Computed values

alpha-alumina, Si_Al–V_Al complex, charge -1, spin 1/2, about C1 symmetry, nucleus: Al with 6 O at 1.91 to 1.93 Å, part of the defect, 3.75 Å from the atom with the most spin by HSE06 hybrid DFT -> ²⁷Al CQ 3.67 MHz, asymmetry parameter η 0.12, Voronoi atomic spin population ρ 0.000 electrons